Calculations on Zn2SeS (space group P-4m2) with MS2 (remark: doubtful: it includes the strain energy of another functional's geometry) yield an energy of mixing from ZnS and ZnSe in the F-43m structure of 6.033 meV/atom. With r2SCAN, we obtain for Zn4Se3S (space group P-43m) (remark: doubtful: it includes the strain energy of another functional's geometry) an energy of mixing from ZnS and ZnSe in the F-43m structure of 7.299 meV/atom.